HSE predicts that BaAg2SnS2Se2 [C2] (+2% biaxial strain in the (001) plane) (remark: without LO-TO splitting) has a highest zone-center phonon frequency of 346 cm⁻¹.
r²SCAN gives PtCoCaO6 [P312] (using the CaIrPtO6 cell parameters) (remark: without LO-TO splitting) a highest zone-center phonon frequency of 636 cm⁻¹.
GGA-PBEsol gives CuLaBaSe3 [Cmcm] (using the BaYCuSe3 cell parameters) (remark: without LO-TO splitting) a highest zone-center phonon frequency of 233 cm⁻¹.
GGA-PBEsol gives AlSr2O3H [I4mm] ((110) in-plane biaxial strain of -3%) (remark: without LO-TO splitting) a highest zone-center phonon frequency of 1026 cm⁻¹.